Computed values

gas-phase dissociation MoCl3(OEt)⁻ → MoCl2(OEt)⁻ + Cl by ωB97M-V//ωB97X-D3(BJ) (remark: not checked against measurements) => energy of dissociation at 0 K 4.09 eV